Calculations on the GaAs–AlAs0.9375Sb0.0625 heterointerface, pseudomorphic on GaAs(110) with HSE06+SOC yield a conduction-band edge of AlAs0.9375Sb0.0625 above that of GaAs of 0.060 eV, a valence-band edge of GaAs above that of AlAs0.9375Sb0.0625 of 0.401 eV, a theoretical bandgap of GaAs of 1.304 eV and a theoretical bandgap of AlAs0.9375Sb0.0625 of 1.765 eV.

With r2SCAN+rVV10 with HSE06 band edges, we obtain for C2/m Ni3Sn4(001) on Pa-3 MgSe2(100) (remark: this method failed a lab check: a barrier's change between two metals on one substrate) an n-type Schottky barrier of 1.64 eV and a p-type Schottky barrier of 1.02 eV.

With r2SCAN with HSE06 band edges, we obtain for WGe2 on GaP(110) (remark: this method failed a lab check: a barrier's change between two contacts on one III–V crystal; this method failed a lab check: a barrier's change between two nitrides or other such compounds on Si or Ge) an n-type Schottky barrier of 1.34 eV and a p-type Schottky barrier of 0.89 eV.

Calculations on Nb3Ga2 on In2AsP(001) with r2SCAN yield a γ_int of 0.32 J m-2.